Computed values

Task: estimate the DFT (PBE) result for Si2Bi2O in I4/mmm (at 2 GPa).
Answer: calculated band gap 0.0 eV